First-principles data

When tetragonal Cu2GaAlS4 (I-4) is calculated with PET-OMat-S (machine-learned potential), the atomic volume is 18.9 Å³ per atom. When HfMo2N3 (P-3m1) is calculated with r²SCAN, the atomic volume is 10.6 Å³ per atom. When tetragonal MoRu (P4/mmm) is calculated with r²SCAN, the atomic volume is 14.6 Å³ per atom. When rhombohedral NaTiNBr (R3m) ((11-20)-plane biaxial strain: -1%) is calculated with GGA-PBEsol, the atomic volume is 15.6 Å³ per atom. We ran GGA-PBEsol on trigonal InBAs2 (P3m1) and found that its atomic volume is 20.2 Å³ per atom. When tetragonal GeSi3 (P-4m2) ((100)-plane biaxial strain: +2%) is calculated with GGA-PBEsol, the atomic volume is 21.2 Å³ per atom. When trigonal GeSi3O8 (P3) ((0001)-plane biaxial strain: -1.2%) is calculated with GGA-PBEsol, the atomic volume is 16.0 Å³ per atom. We ran PET-OMat-S (machine-learned potential) on orthorhombic MnFePt2Ni4 (Pmmm) and found that its atomic volume is 12.5 Å³ per atom. When monoclinic TaPtSe4 (P2/m) (at 6 GPa) is calculated with optB88-vdW, the atomic volume is 20.9 Å³ per atom. We ran GGA-PBE on orthorhombic ZrV3N4 (Cmmm) (remark: not the ground state; doubtful) and found that its atomic volume is 9.7 Å³ per atom. When tetragonal In3GaP2As2 (P-4m2) is calculated with PET-OMAD-S (machine-learned potential), the atomic volume is 25.4 Å³ per atom. We ran r²SCAN on wurtzite BeTe (P63mc) and found that its atomic volume is 22.7 Å³ per atom. When orthorhombic MnCo2Pt (Pmm2) is calculated with PET-OMat-S (machine-learned potential), the atomic volume is 12.8 Å³ per atom. When cubic cesium thallium trichloride (CsTlCl3) (Fm-3m) (+2% uniaxial deformation along [111]) is calculated with PET-OMAD-S (machine-learned potential), the atomic volume is 33.7 Å³ per atom. We ran rigid-ion Morse (force field) on monoclinic MgZn7O8 (Pm) (-1% uniaxial deformation along [001]) and found that its atomic volume is 11.7 Å³ per atom. When monoclinic Ti4PtSi3 (Pm) (-3% uniaxial deformation along [001]) is calculated with GGA-PBE, the atomic volume is 15.5 Å³ per atom.